First-principles data

According to HISS, the W(Ti) defect in tetragonal strontium titanium oxide (net magnetization 0 μB (q = +2), 1 μB (q = +1)) (remark: depends on the cell's size; may include a distortion of the host itself; such values missed their lab check) has a lattice relaxation energy in charge state +2, starting from the relaxed structure of charge state +1 of 1.07 eV, a Huang–Rhys factor on the q = +2 potential energy surface, starting from the q = +1 structure of 18, an effective harmonic phonon energy of the q = +2 potential energy curve in the +2/+1 configuration coordinate diagram of 54 meV, an effective harmonic phonon energy of the q = +1 potential energy curve in the +2/+1 configuration coordinate diagram of 53 meV and a PL FWHM (0 K, hole capture, initial charge +1) of 0.62 eV.
According to harmonic transition-state theory on RPBE//rev-vdW-DF2, the surface step Al(CH3)I2* → AlI2* + CH3* on Al-terminated ZrAl3(110) with the D0₂₃ structure has a log₁₀ of the forward rate constant kf (s⁻¹) at 200 °C of 12.0, a log₁₀ of the forward rate constant kf (s⁻¹) at 300 °C of 12.1, a log₁₀ of the forward rate constant kf (s⁻¹) at 400 °C of 12.2, a log10 kb (s⁻¹ per site, unit coverages) at 300 °C of 10.0 and a log10 of the probability of reaction per surface impingement from the gas at 300 °C of 0.0.
According to r2SCAN, tetragonal NbAl3 (niobium trialuminide) (I4/mmm) (D0₂₂ lattice under equibiaxial tension in (110), out-of-plane stress relaxed) has a biaxial elastic modulus M at small strain of 353 GPa.
At the DD-r2SCAN level, S on O's site in HfZrO4 (Pc) (on the O site with 2 Hf + 2 Zr neighbours at a mean 2.19 Å, net spin 1 μB at charge +5 and 0 μB at charge +4, in a metastable form at charge +5) (remark: it has rearranged away from the named sites; one charge is never the lowest (negative U); an unsure charge correction; a lower structure may be missing; such values missed their lab check) shows a vertical emission energy for recombination of a conduction band electron with the defect in charge state +5 of 4.70 eV.
According to rev-vdW-DF2, H2O2* → 2 OH* on Cl-precovered Mo(110) (8.9 Cl/nm²) (cell cross-section 1.12 nm^2) (remark: this method missed its lab check on clean surfaces' barriers; an adsorbed state may be short-lived; only a state on top of the layer, and a chemisorbed one may have been missed; the barrier may be too high, as the path starts above the reactants' lowest state; the layer rearranges into a higher form than its reference, and a lower one may exist; the saddle is mainly another motion than the bond's breaking) has a transition-state energy relative to the adsorbed reactant of 0.91 eV.
At the r2SCAN+rVV10 level, a surface Ta atom (bonded to 3 N, and to F and Mo of the adsorbate; 0.1 Å above the adsorbate-free surface's top heavy atom) beside reacted MoF6 (split into F4Mo (on Ta) and 2 × F (on Ta)) on bare θ-TaN(0001), ending in Ta (adsorbate coverage of 1.12 per nm²) (remark: the surface is metastable, as it has a lower form; other products may be lower) shows a d_min(Ta–N) of 2.23 Å, a largest bond length d(Ta–N) of 2.31 Å, a Ta–F bond length to the adsorbate of 2.25 Å and a Ta–Mo bond length to the adsorbate of 2.63 Å.
According to optB86b-vdW, a parallel bilayer of MoSi2N4 sliding from AbBcBbA BcCaCcB to AbBcBbA CaAbAaC stacking (stacking notation starts at the bottom, capitals mark anions) (remark: not checked against measurements) has a max. interlayer shear stress of 474 MPa.
According to ωB97M-V//r2SCAN+rVV10, BCl3 adsorbed on fluorinated α-Al2O3(1-102), with 8.2 terminal F and 8.2 bridging F per nm² (coverage 0.82 per nm², intact) (remark: not checked against measurements; the surface is metastable, as it has a lower form; a bond of the surface opens) has an adsorption energy, negative when adsorption is favourable of -0.72 eV.